[hybrid DFT (HSE06)] I1 K2 O6 Y1 [Fm3̄m]: energy of formation = -1.73 eV/atom